{"formula": "LaMgInBi3", "sg": "P2_1/m, monoclinic", "xc": "r2SCAN+rVV10", "magnitude of e²qQ/h at the Mg site [MHz]": 3.29, "Mg NQR frequency ν_NQR (highest line) [MHz]": 0.981, "EFG tensor eigenvalue Vzz for In [×10²¹ V/m²]": 15.4, "electric field gradient asymmetry η at the indium nucleus": 0.33, "magnitude of e²qQ/h at the In site [MHz]": 287, "In NQR frequency ν_NQR (highest line) [MHz]": 47.5}
{"formula": "HfPt2Zn3", "sg": "P6/mmm, hexagonal", "xc": "r²SCAN", "unscreened Drude plasma energy [eV]": 5.10, "minimum unscreened plasma energy over polarizations [eV]": 3.76, "lowest plasmon frequency [eV]": 12.59, "plasmonic figure of merit −ε′/ε″ at 633 nm": 0.48, "solar absorptance αs (opaque) [%]": 39, "visible transmittance T_vis at a film thickness of 10 nm [%]": 32}
{"formula": "Ir2TiSn", "sg": "I4/mmm, tetragonal", "xc": "r²SCAN", "G [GPa]": 101, "Young's modulus of elasticity [GPa]": 265, "ν": 0.31, "mass density [g/cc]": 14.5, "bulk modulus [GPa]": 237, "universal anisotropy index A^U": 0.59}
{"formula": "KSrMnO4", "sg": "P212121", "xc": "r2SCAN+U", "CBM effective mass [m_0]": 3.90}